Calculated properties

Ta5Mo in P-3m1
functional: MACE-MPA-0 (machine-learned potential)
remark: without LO-TO splitting
highest phonon wavenumber at q = 0 (without LO–TO splitting): 173 cm⁻¹

Sb2STe2 in P2/m
functional: SevenNet-0+D3(BJ) (machine-learned potential)
remark: without LO-TO splitting
highest phonon wavenumber at q = 0 (without LO–TO splitting): 222 cm⁻¹

Ru6HfGe4 in P-6m2
functional: PET-OMat-S (machine-learned potential)
remark: without LO-TO splitting
highest phonon wavenumber at q = 0 (without LO–TO splitting): 306 cm⁻¹

C14H16N2O6 in P-1
functional: r2SCAN+D3(BJ)
remark: without LO-TO splitting
highest phonon wavenumber at q = 0 (without LO–TO splitting): 3631 cm⁻¹

hexagonal CaIn2Bi2 in No. 194
functional: hybrid DFT (HSE06)
remark: without LO-TO splitting
highest phonon wavenumber at q = 0 (without LO–TO splitting): 183 cm⁻¹

hexagonal MnGa2Al6 in No. 189
functional: hybrid DFT (HSE06)
remark: without LO-TO splitting
highest phonon wavenumber at q = 0 (without LO–TO splitting): 338 cm⁻¹

tetragonal Ti3FeAl4 in No. 123
functional: MACE-MPA-0 (machine-learned potential)
remark: without LO-TO splitting
highest phonon wavenumber at q = 0 (without LO–TO splitting): 321 cm⁻¹

orthorhombic TaNbMo14 in No. 65
functional: MACE-MPA-0 (machine-learned potential)
remark: without LO-TO splitting
highest phonon wavenumber at q = 0 (without LO–TO splitting): 257 cm⁻¹

TiW2Cu in P4mm
functional: EAM (force field)
remark: doubtful: it relaxed to a cell whose proportions differ from the given one's by over 8%; without LO-TO splitting
highest phonon wavenumber at q = 0 (without LO–TO splitting): 258 cm⁻¹

TiGe in Cmmm
functional: DFT (LDA)
remark: without LO-TO splitting
highest phonon wavenumber at q = 0 (without LO–TO splitting): 299 cm⁻¹

trigonal CdHgZn4S6 in No. 156
functional: MACE-MPA-0+D3(BJ) (machine-learned potential)
remark: without LO-TO splitting
highest phonon wavenumber at q = 0 (without LO–TO splitting): 327 cm⁻¹

tetragonal Mn2FeSi in No. 123
functional: MACE-MPA-0 (machine-learned potential)
remark: without LO-TO splitting
highest phonon wavenumber at q = 0 (without LO–TO splitting): 279 cm⁻¹

VMo2Si2C5 in P3m1
functional: SevenNet-l3i5 (machine-learned potential)
remark: without LO-TO splitting
highest phonon wavenumber at q = 0 (without LO–TO splitting): 889 cm⁻¹

ScPt5In2 in I4/mmm
functional: PET-OMat-S (machine-learned potential)
remark: without LO-TO splitting
highest phonon wavenumber at q = 0 (without LO–TO splitting): 232 cm⁻¹

monoclinic CoTiRhSe4 in No. 8
functional: PET-OMat-S (machine-learned potential)
remark: without LO-TO splitting
highest phonon wavenumber at q = 0 (without LO–TO splitting): 301 cm⁻¹

orthorhombic C6H2Br2N2O in No. 19, at p = 4 GPa
functional: rVV10
remark: without LO-TO splitting
highest phonon wavenumber at q = 0 (without LO–TO splitting): 3162 cm⁻¹

tetragonal ZrTiFe2Ir2Si2 in No. 115
functional: PET-OMat-S (machine-learned potential)
remark: without LO-TO splitting
highest phonon wavenumber at q = 0 (without LO–TO splitting): 379 cm⁻¹

tetragonal Ti4NbMoNi2 in No. 123
functional: DFT (PBEsol)
remark: without LO-TO splitting
highest phonon wavenumber at q = 0 (without LO–TO splitting): 289 cm⁻¹

orthorhombic Ca2MgCo2 in No. 71
functional: hybrid DFT (HSE06)
remark: doubtful: the run may have ended in a false, metastable or unconverged electronic or spin state; without LO-TO splitting
highest phonon wavenumber at q = 0 (without LO–TO splitting): 241 cm⁻¹

MgCo2Sn in P4/mmm
functional: DFT (LDA)
remark: without LO-TO splitting
highest phonon wavenumber at q = 0 (without LO–TO splitting): 334 cm⁻¹

orthorhombic germyl chloride (GeH3Cl) in No. 36, at p = 4 GPa
functional: PET-OMAD-S+D3(BJ) (machine-learned potential)
remark: without LO-TO splitting
highest phonon wavenumber at q = 0 (without LO–TO splitting): 2164 cm⁻¹

Sr2NiSi3 in P-62m
functional: PET-OMat-S (machine-learned potential)
remark: without LO-TO splitting
highest phonon wavenumber at q = 0 (without LO–TO splitting): 449 cm⁻¹

orthorhombic Na4Ga3Ge in No. 25
functional: SevenNet-0 (machine-learned potential)
remark: without LO-TO splitting
highest phonon wavenumber at q = 0 (without LO–TO splitting): 216 cm⁻¹

tetragonal Sc2RuRhCo4C2 in No. 139
functional: PET-OMat-S (machine-learned potential)
remark: without LO-TO splitting
highest phonon wavenumber at q = 0 (without LO–TO splitting): 724 cm⁻¹